| compound | case | theory | remark | result |
|---|---|---|---|---|
| non-polar Pbcn phase of HfO2 with 6.25% of the cations replaced by Ba and 12.5% by Ta | fully relaxed, single Hf26Ta4Ba2O64 SQS | HSE06 on r2SCAN+rVV10 geometries | not checked against measurements | calculated band gap (counting any defect levels) 5.21 eV |
| amorphous form of Ga2O3 | Ga atom (bonded to 4 O; to 6 O without the defect; 3.90 Å from the defect) at interstitial H (charge -1; as a hydroxyl; nearest metals Ga at 2.4 Å, Ga at 2.6 Å, Ga at 2.6 Å, Ga at 2.7 Å and Ga at 2.8 Å) | LAK on r2SCAN geometries | such values missed their lab check; a learned potential made the glass; metals trap two of the electrons; includes a lasting rearrangement of the glass | gallium-71 quadrupolar coupling C_Q 28.1 MHz |
| LaF3(0001) surface | ligand transfer F* + Ga(NMe2)3 → NMe2* + GaF(NMe2)2, which hands NMe2 to a top La atom (originally bonded to 9 F), 1.33 nm² surface cell | r2SCAN+rVV10 | - | difference in zero-point energy between the transition state and the adsorbed state (TS minus adsorbed) -0.07 eV; zero-point correction to the apparent activation barrier, measured from the separated reactants -0.02 eV; ZPVE correction to the adsorption energy before reaction 0.05 eV; ZPVE correction to ΔE_rxn (separated products relative to separated reactants) -0.02 eV |
| reaction Ru(PhEt)(chd)* + O* → Ru(cyclo[C(CH2CH2)CHCHCHCHCH])(chd)* + OH* on Ru(10-15) precovered with 5.9 O per nm² | 1.69 nm² cell, PhEt: ethylbenzene, chd: 1,3-cyclohexadiene | optB88-vdW//rev-vdW-DF2 | the same calculation in rev-vdW-DF2 missed its lab check on clean surfaces' barriers; the barrier may be far too high, as the path may not begin at the reactant's lowest pose; the layer rearranges into a higher form than its reference, and a lower one may exist; the search may have missed a lower arrangement of the layer; the clean surface was searched harder than the layer; the clean surface's cell may differ in width | transition-state energy relative to that on the clean surface, both referenced to the gas phase 3.45 eV |
| SiOₓ glass (x = 1.75, simulated as Si40O70) | one HF molecule | transition-state theory on r2SCAN on r2SCAN+rVV10 geometries | not checked against measurements; the glass is a bond-switching model; uncertain by an order of magnitude or more; a real film may be far more permeable; in some cells one of the path's saddles is unconfirmed, so the barrier may be too low | log10 of the permeability coefficient in mol/(m·s·Pa) at infinite dilution and 200 °C, median over 5 simulation cells -18.1; log10 of the permeability coefficient in mol/(m·s·Pa) at infinite dilution and 400 °C, median over 5 simulation cells -17.2; log10 of the permeability coefficient in mol/(m·s·Pa) at infinite dilution and 900 °C, median over 5 simulation cells -16.2 |
| 5-layer stack of BN in Ab Ca Ac Ca Ac stacking | site order: bottom to top, uppercase = anion | optB86b-vdW | not checked against measurements; this method probably binds layers somewhat too strongly | interlayer binding energy per unit area per interface 25.43 meV/Å² |
| interstitial molecular O2 in amorphous In-Ga-Zn-O with In:Ga:Zn of 1:1:2 | mean of void-adjacent sites | HSE06 (relaxed in HSE06) | a learned potential made the glass; not checked against measurements; it may sooner change its charge at most sites; a lower hop is often missed; one hop doesn't show how mobile it is; the sites that gave a value needn't be typical | lowest single-hop migration barrier of O2 in charge state 0 1.79 eV |
| α-cristobalite SiO2(101) surface with 4.9 single silanol groups/nm² | reaction O-Sn(iPr)(NMe2)2* + H2O → O-Sn(iPr)(NMe2)(OH)* + HNMe2 (co-reactant's ligand exchange; following O-H* + Sn(iPr)(NMe2)3 → O-Sn(iPr)(NMe2)2* + HNMe2; the grafted Sn is bonded to one O of the surface), 1.63 nm² supercell | r2SCAN+rVV10 | - | lower bound on the imaginary frequency of the transition state 340 cm⁻¹ |